Computed values

Ti2ZrHfO8 in No. 3, niobium-for-titanium substitution (site 2 of 2), on 1 of 4 sublattice sites
functional: DFT-r2SCAN
cell length a: 4.788 Å
b lattice parameter: 5.665 Å
unit cell dimension c: 5.074 Å
average distance from the dopant site to its 4 nearest neighbors: 1.976 Å
relative variation of the volume per atom: 1.450 %